Simulation summary

## SrSiAs₂, thin (110)-oriented layer, thickness: approx. 10 Å, indexing: ordered cell, substitution: Sb for outermost As
WC results
ionization potential: 4.3 eV